[r²SCAN] Pd2Si (P-62m), dissolved Ti, rich limits set by the pure elements or spontaneous vacancies, ignoring other compounds (remark: this method missed its lab check): Pd-rich equilibrium activation enthalpy of diffusion via V_Pd, with its most stable site as the zero of energy = 4.45 eV, equilibrium activation energy for diffusion by the Pd vacancy mechanism, relative to its most stable site (Si-rich limit) = 1.79 eV